When ZnIn2SnO6 in R3 is calculated with DFT-r2SCAN, the mean phonon frequency (Zn) is 162 cm-1, the mean phonon frequency (In) is 174 cm-1, the mean phonon frequency (Sn) is 211 cm-1 and the mean phonon frequency (O) is 436 cm-1.